First-principles data

Ti2InB2 in P63/mmc, #194; r2SCAN+rVV10; net magnetization 0.00 Bohr magnetons per atom
Zr3SiC2 in P63/mmc, #194; phonons alone in r2SCAN, at 300 K; electronic mean free path ℓ at T = 300 K calculated with r²SCAN 5.7 nm
Sr2CaC3S in P21/m, #11, spin polarisation off; DFT (r2SCAN); mass density 3.44 g/cm3
Tb4O3Cl6 in P-31m, #162; r2SCAN+rVV10; mass density 5.13 g/cm3; E_compound − E_competing phases 37 meV/atom
CsTlPo4 in P4/mmm, #123; DFT (PBE); calculated energy gap 0.00 eV
BaLu2F8 in C2/m; hybrid DFT (HSE06); calculated energy gap 9.45 eV
BaC4O4 in I41/a, #88; DFT (r2SCAN); net magnetization 0.00 Bohr magnetons per atom
LiGeI3 in P1, #1; r2SCAN+rVV10; mean atomic volume 32.7 Å³ per atom
MgPt2Sn2 in P-4m2, #115; DFT (PBEsol); net magnetization 0.00 Bohr magnetons per atom
wurtzite-derived Mg2SbN3 in Cmc21; hybrid DFT (HSE06); calculated smallest direct band-gap energy E_g,dir 2.77 eV; mass density 4.38 g/cm3; E_compound − E_competing phases 43 meV/atom
KHfF5 in P-1, #2; DFT (r2SCAN); formation energy per atom -3.85 eV/atom
Lu2CdZn in Fm-3m, #225; DFT (r2SCAN); intrinsic resistivity at 300 K 17.6 μΩ cm
BaAgP in P63/mmc; DFT (r2SCAN); mass density 5.84 g/cm3; E_compound − E_competing phases -64 meV/atom; atomization energy per atom 3.65 eV/atom
NaAgWSe4 in I222, #23; r2SCAN, averaged at 300 K; direction-averaged hole mass 1.03 m_0
KY2CuO4 in P-3m1, #164, temperature: 300; DFT (r2SCAN); r2SCAN-BTE phonon thermal conductivity at 300 K, maximised over all directions 9.13 W/mK; Tr(κ_L)/3 of the isotopically pure material at 300 K (BTE, r2SCAN functional) 7.78 W/mK; Γ_4ph/Γ_total of heat-carrying phonons at 300 K (r2SCAN, BTE) 8 %; Λ at κ_cum/κ_L = 0.5 (r2SCAN phonon BTE, 300 K) 33.2 nm
Ca3Zn3Te2O12 in Ia-3d; DFT (r2SCAN); formation energy per atom -2.10 eV/atom